Simulation summary

Within PET-MAD-S 1.6 (machine-learned potential), a neutral Ti vacancy (site 2 of 3) in a sheet of Ti3ZrTe4P2 (20-atom host supercell, chemical potentials taken from the elemental phases) is found to have a defect formation energy of 3.53 eV.
A neutral Se vacancy (site 1 of 7) in trigonal Ga7InSe7S (space group P3m1, No. 156) (simulation box of 48 atoms) was studied in HSE06@PBE, where its calculated maximum bandgap in the neighbourhood of the Fermi energy equals 0.913 eV and its calculated highest occupied to lowest unoccupied eigenvalue gap equals 0.913 eV.